hexagonal TaN (tantalum nitride) [P-62m], vacancy-mediated gold diffusion, on Ta's site, paired with a vacancy of Ta by PBEsol on r²SCAN geometries (remark: the same calculation in r2SCAN missed its lab check; may not be converged with the cell's size) => activation energy of diffusion at a fixed vacancy concentration 3.84 eV
cubic NiAl (nickel monoaluminide) [Pm-3m], vacancy-mediated chromium diffusion, on Al's site, paired with a vacancy of Al by RPBE on r²SCAN geometries (remark: the same calculation in r2SCAN missed its lab check) => activation energy of diffusion at a fixed vacancy concentration 1.96 eV
V2AlC [P63/mmc], Nb migration by the vacancy mechanism, on Al's site, paired with a vacancy of Al by DFT-r2SCAN (remark: this method missed its lab check) => activation energy of diffusion at a fixed vacancy concentration 1.21 eV
cubic RhAl (rhodium aluminide) [Pm-3m], vacancy-mediated tantalum diffusion, on Rh's site, paired with a vacancy of Rh by DFT-r2SCAN (remark: this method missed its lab check; an upper bound) => activation energy of diffusion at a fixed vacancy concentration 3.53 eV
hexagonal Pd2Si (palladium silicide) [P-62m], vacancy-mediated zinc diffusion, on Pd's site, paired with a vacancy of Pd by PBEsol on r²SCAN geometries (remark: the same calculation in r2SCAN missed its lab check) => activation energy of diffusion at a fixed vacancy concentration 1.17 eV
ZrC [Fm-3m], Au migration by the vacancy mechanism, on Zr's site, paired with a vacancy of Zr by PBEsol on r²SCAN geometries (remark: the same calculation in r2SCAN missed its lab check; an upper bound; a lower path may be missing) => activation energy of diffusion at a fixed vacancy concentration 1.81 eV
tetragonal TiAl3 (titanium trialuminide) [I4/mmm], vacancy-mediated antimony diffusion, on Al's site, paired with a vacancy of Al by DFT-r2SCAN (remark: this method missed its lab check; an upper bound) => activation energy of diffusion at a fixed vacancy concentration 0.68 eV
ZrSi2 [Cmcm], Rh migration by the vacancy mechanism, on Si's site, paired with a vacancy of Si, axes c < a < b by RPBE on r²SCAN geometries (remark: the same calculation in r2SCAN missed its lab check) => activation energy of diffusion at a fixed vacancy concentration 1.55 eV
Ti2CN [I41/amd], Ta migration by the vacancy mechanism, an ordered alloy, on Ti's site, paired with a vacancy of Ti by PBEsol on r²SCAN geometries (remark: the same calculation in r2SCAN missed its lab check) => activation energy of diffusion at a fixed vacancy concentration 4.74 eV
cubic PtAl2 (platinum dialuminide) [Fm-3m], vacancy-mediated germanium diffusion, on Al's site, paired with a vacancy of Al by DFT-r2SCAN (remark: this method missed its lab check) => activation energy of diffusion at a fixed vacancy concentration 1.11 eV
Ti2AlC [P63/mmc], Na migration by the vacancy mechanism, on Al's site, paired with a vacancy of Al by RPBE on r²SCAN geometries (remark: the same calculation in r2SCAN missed its lab check; a structure wasn't relaxed in its final electronic state) => activation energy of diffusion at a fixed vacancy concentration 0.70 eV
hexagonal NbN (niobium nitride) [P-6m2], vacancy-mediated tantalum diffusion, on Nb's site, paired with a vacancy of Nb by optB86b-vdW on r²SCAN geometries (remark: the same calculation in r2SCAN missed its lab check) => activation energy of diffusion at a fixed vacancy concentration 3.13 eV
hexagonal MoP (molybdenum phosphide) [P-6m2], vacancy-mediated iridium diffusion, on P's site, paired with a vacancy of P by DFT-r2SCAN (remark: this method missed its lab check; an upper bound) => activation energy of diffusion at a fixed vacancy concentration 1.42 eV
hexagonal WC (tungsten carbide) [P-6m2], vacancy-mediated zinc diffusion, on W's site, paired with a vacancy of W by RPBE on r²SCAN geometries (remark: the same calculation in r2SCAN missed its lab check) => activation energy of diffusion at a fixed vacancy concentration 2.49 eV
VN [P-6m2], Ir migration by the vacancy mechanism, on N's site, paired with a vacancy of N by RPBE on r²SCAN geometries (remark: the same calculation in r2SCAN missed its lab check; may not be converged with the cell's size; an upper bound) => activation energy of diffusion at a fixed vacancy concentration 2.06 eV
Ni3Si [Pm-3m], Ta migration by the vacancy mechanism, on Ni's site, paired with a vacancy of Ni by optB86b-vdW on r²SCAN geometries (remark: the same calculation in r2SCAN missed its lab check; an upper bound) => activation energy of diffusion at a fixed vacancy concentration 0.66 eV
tetragonal Ru2Al3 [I4/mmm], vacancy-mediated yttrium diffusion, on Al's site, paired with a vacancy of Al by DFT-r2SCAN (remark: this method missed its lab check; an upper bound) => activation energy of diffusion at a fixed vacancy concentration 1.40 eV
IrO2 [P42/mnm], Re migration by the vacancy mechanism, on Ir's site, paired with a vacancy of Ir by optB86b-vdW on r²SCAN geometries (remark: the same calculation in r2SCAN missed its lab check; a lower path may be missing) => activation energy of diffusion at a fixed vacancy concentration 3.81 eV
orthorhombic RhSi (rhodium silicide) [Pnma], vacancy-mediated scandium diffusion, on Rh's site, paired with a vacancy of Rh, axes b < a < c by PBEsol on r²SCAN geometries (remark: the same calculation in r2SCAN missed its lab check; an upper bound) => activation energy of diffusion at a fixed vacancy concentration 2.63 eV
cubic IrAl [Pm-3m], vacancy-mediated yttrium diffusion, on Ir's site, paired with a vacancy of Ir by PBEsol on r²SCAN geometries (remark: the same calculation in r2SCAN missed its lab check; may not be converged with the cell's size; an upper bound) => activation energy of diffusion at a fixed vacancy concentration 3.76 eV
trigonal Ni2Al3 [P-3m1], vacancy-mediated molybdenum diffusion, on Ni's site, paired with a vacancy of Ni by optB86b-vdW on r²SCAN geometries (remark: the same calculation in r2SCAN missed its lab check; an upper bound) => activation energy of diffusion at a fixed vacancy concentration 1.51 eV
cubic RuAl (ruthenium aluminide) [Pm-3m], vacancy-mediated chromium diffusion, on Al's site, paired with a vacancy of Al by DFT-r2SCAN (remark: this method missed its lab check; the vacancy wasn't relaxed in its final electronic state) => activation energy of diffusion at a fixed vacancy concentration 3.65 eV
CoSi2 [Fm-3m], Bi migration by the vacancy mechanism, on Si's site, paired with a vacancy of Si by PBEsol on r²SCAN geometries (remark: the same calculation in r2SCAN missed its lab check) => activation energy of diffusion at a fixed vacancy concentration 0.31 eV
tetragonal MoSi2 (molybdenum disilicide) [I4/mmm], vacancy-mediated yttrium diffusion, on Mo's site, paired with a vacancy of Mo by DFT-r2SCAN (remark: this method missed its lab check; may not be converged with the cell's size; an upper bound) => activation energy of diffusion at a fixed vacancy concentration 5.07 eV
cubic HfN (hafnium nitride) [Fm-3m], vacancy-mediated lanthanum diffusion, on Hf's site, paired with a vacancy of Hf by PBEsol on r²SCAN geometries (remark: the same calculation in r2SCAN missed its lab check) => activation energy of diffusion at a fixed vacancy concentration 4.59 eV
Nb4N3 [I4/mmm], Mn migration by the vacancy mechanism, on Nb's site, paired with a vacancy of Nb by PBEsol on r²SCAN geometries (remark: the same calculation in r2SCAN missed its lab check) => activation energy of diffusion at a fixed vacancy concentration 3.20 eV
cubic RuTi [Pm-3m], vacancy-mediated yttrium diffusion, on Ti's site, paired with a vacancy of Ti by RPBE on r²SCAN geometries (remark: the same calculation in r2SCAN missed its lab check; an upper bound) => activation energy of diffusion at a fixed vacancy concentration 2.26 eV
cubic NbC (niobium carbide) [Fm-3m], vacancy-mediated nickel diffusion, on C's site, paired with a vacancy of C by DFT-r2SCAN (remark: this method missed its lab check) => activation energy of diffusion at a fixed vacancy concentration 2.58 eV
hexagonal MoC (molybdenum monocarbide) [P-6m2], vacancy-mediated gold diffusion, on C's site, paired with a vacancy of C by RPBE on r²SCAN geometries (remark: the same calculation in r2SCAN missed its lab check; an upper bound) => activation energy of diffusion at a fixed vacancy concentration 2.05 eV
hexagonal TiB2 (titanium diboride) [P6/mmm], vacancy-mediated rhenium diffusion, on Ti's site, paired with a vacancy of Ti by RPBE on r²SCAN geometries (remark: the same calculation in r2SCAN missed its lab check; may not be converged with the cell's size) => activation energy of diffusion at a fixed vacancy concentration 5.97 eV
Al3Sc [Pm-3m], Cd migration by the vacancy mechanism, on Al's site, paired with a vacancy of Al by PBEsol on r²SCAN geometries (remark: the same calculation in r2SCAN missed its lab check) => activation energy of diffusion at a fixed vacancy concentration 0.99 eV
orthorhombic TiSi (titanium monosilicide) [Pnma], vacancy-mediated zinc diffusion, on Si's site, paired with a vacancy of Si, axes b < c < a by DFT-r2SCAN (remark: this method missed its lab check) => activation energy of diffusion at a fixed vacancy concentration 3.05 eV